According to r²SCAN, Fe3Ir (space group Fm-3m) has a shear modulus of 94 GPa and a Young's modulus of 247 GPa. In the lab, Al (Fm-3m) shows a shear modulus of 26 GPa (fcc) and a Young's modulus of 70 GPa (fcc). At the r²SCAN level, Al (space group Fm-3m) shows a shear modulus of 42 GPa and a Young's modulus of 110 GPa.